DFT results

tetragonal VPd5S (space group P4/mmm) (double counting: fixed, bands: pbesol, kelvin: 600) was studied in PBEsol+DMFT at 600 K with a fixed double counting, paramagnetic, where its band gap of the paramagnetic state from DMFT equals 0.0 eV, its largest long-lived local moment along one axis in paramagnetic DMFT equals 2.06 μB and its largest DMFT instantaneous on-site magnetic moment (z component) equals 2.56 μB.